{"compound": "BaCr2As2", "space_group": "No. 139", "method": "DFT (r2SCAN)", "formation enthalpy [eV atom⁻¹]": -0.74}
{"compound": "FeIr4Al2B", "space_group": "No. 38", "system": "(017) slab", "method": "DFT (r2SCAN)", "surface energy σ [J/m²]": 1.83}
{"compound": "Ge2S5", "space_group": "No. 8", "system": "nonmagnetic calculation", "method": "r2SCAN+rVV10", "mean atomic volume [A^3/atom]": 23.9}
{"compound": "CoAlO3", "space_group": "No. 14", "system": "nonmagnetic calculation", "method": "r2SCAN+U", "theoretical density [g/cm^3]": 5.10}
{"compound": "YTa3N6", "space_group": "P21/c", "method": "DFT (r2SCAN)", "calculated band-gap energy [eV]": 1.34}
{"compound": "BaZrSe3", "space_group": "No. 36", "method": "r2SCAN+rVV10", "mean atomic volume [A^3/atom]": 28.3}
{"compound": "TiCo8", "space_group": "No. 139", "method": "DFT (r2SCAN)", "incompressibility [GPa]": 195}
{"compound": "MnF2", "space_group": "Pbcn", "method": "r2SCAN+U+rVV10", "formation enthalpy [eV atom⁻¹]": -2.94, "observed": "MnF2 (P42/mnm): formation enthalpy -190 kcal/mol, or -2.75 eV/atom (298 K)"}
{"compound": "MgMn2GaGe2", "space_group": "No. 99", "method": "DFT (r2SCAN)", "shear modulus G [GPa]": 36, "Young's modulus [GPa]": 91}
{"compound": "BaTi2Sb2", "space_group": "No. 139", "method": "DFT (r2SCAN)", "maximum magnetic moment on an individual atom [μ_B]": 1.26, "J_s [T]": 0.00, "modulus of the electron spin polarization P(E_F) [%]": 0.00, "energy gain of the FM state over the most stable alternative spin configuration [meV per magnetic atom]": -37}
{"compound": "RuAl2Sn4", "space_group": "No. 63", "method": "DFT (r2SCAN)", "theoretical density [g/cm^3]": 6.87, "energy relative to competing phases [meV per atom]": 371, "E_coh [eV atom⁻¹]": 3.75, "DOS at the Fermi level [per eV per atom]": 0.38}
{"compound": "LiGaSiSe4", "space_group": "No. 7", "method": "HSEsol", "mean atomic volume [A^3/atom]": 23.9}